First-principles data

* ordered InAs0.5P0.5 (space group P-4m2): PBEsol (remark: doubtful: it includes the strain energy of another functional's geometry) InAs–InP mixing energy (F-43m endmembers as reference) 6.228 meV/atom